First-principles data

formula & space group & case & method & remark & workfunction [eV] \\
\hline
CaScAu$_{4}$ & - & (110)-oriented slab, approximately 10 Å thick, with Cu on the outermost Au sites & vdW-DF & - & 2.7 \\
tetragonal YRuSb$_{2}$(101) & P4/nmm, no. 129 & film thickness 11.8 Å & PBEsol & - & 4.4 \\
Rh2ZnGe & Fm-3m & (110) surface, 4.2 Å film & optB88-vdW & - & 5.0 \\
SrNi$_{2}$Ga$_{2}$ & - & (001)-oriented slab, roughly 9 angstroms thick, using the ordered phase's crystallographic axes, outermost nickel atoms replaced by gold & SG4 & - & 4.1 \\
monoclinic La$_{4}$Bi$_{2}$AsN$_{2}$(010) & C2/m, no. 12 & film thickness 6.2 Å & HSE06 & - & 2.7 \\
tetragonal Ba$_{2}$CaCu$_{2}$ZnO$_{6}$(101) & P4/mmm, no. 123 & film thickness 11.0 Å & PBEsol & doubtful & 3.5 \\
tetragonal LaHf$_{2}$Ir$_{2}$(100) & I4/mmm, no. 139 & film thickness 6.7 Å & r2SCAN & - & 3.7 \\
tetragonal V$_{8}$Mo(101) & I4/mmm, no. 139 & film thickness 11.3 Å & HSE06 & - & 3.8 \\
Sb4Se3Te3 & - & Sn substituting for Sb (site 1 of 4) in a sheet, 25% Sn & LDA & doubtful & 5.3 \\
hexagonal Co$_{5}$Ni(10$\bar{1}$0) & P$\bar{6}$2m, no. 189 & film thickness 11.1 Å & HSE06 & doubtful: the run may have ended in a false, metastable or unconverged electronic or spin state & 4.2 \\
tetragonal Sc$_{2}$Zn(100) & I4/mmm, no. 139 & film thickness 8.1 Å & HSE06 & - & 3.3 \\
BaPdAs & P-6m2 & (11-20) surface, 8.6 Å film & PBEsol+SOC & - & 3.3 \\
TiNbMo4 & Cmmm & (100) surface, 8.9 Å film & r2SCAN & - & 4.4 \\
monoclinic Zr$_{2}$VS$_{4}$Te$_{2}$ & Cm, no. 8 & 2D sheet, 2-layer-thick film & r2SCAN & doubtful & 5.7 \\
monoclinic Mg$_{3}$Ag$_{2}$Ga$_{9}$(100) & C2/m, no. 12 & film thickness 12.0 Å & r2SCAN & - & 4.0 \\
Sc2HfRu3 & P4/mmm & (101) surface, 9.1 Å film & PBEsol & - & 3.7 \\
ScZrBi & - & (001)-oriented slab, roughly 8 angstroms thick, using the ordered phase's crystallographic axes, outermost scandium atoms replaced by lutetium & mTASK & - & 1.3 \\
Ni3CuSn3 & Cm & (010) surface, 10.1 Å film & r2SCAN & - & 4.6 \\
orthorhombic NbRh(110) & Pmma, no. 51 & film thickness 6.5 Å & HSEsol & - & 3.9 \\
hexagonal Mg$_{3}$YZn$_{3}$(0001) & P6$_{3}$/m, no. 176 & film thickness 11.4 Å & PBEsol & - & 3.8 \\
tetragonal TiCoAgAl(110) & P4mm, no. 99 & film thickness 4.0 Å & SOGGA & - & 4.3 \\
MgAg8Sn2 & C2/m & (001) surface, 12.7 Å film & r2SCAN & - & 4.3 \\
hexagonal CaLaPd$_{4}$Ga$_{2}$(11$\bar{2}$0) & P$\bar{6}$m2, no. 187 & film thickness 10.9 Å & r2SCAN+SOC & - & 3.6 \\
CaP$_{3}$ & - & (110)-oriented slab, approximately 11 Å thick & PBEsol & - & 4.0 \\